TaZn<sub>2</sub>Ga<sub>4</sub> (I4/mmm), Pb<sub>Ga</sub>, 1/16 substitution
functional: HSE06
density of states within about 0.4 eV of the Fermi energy: 0.325 states/eV per atom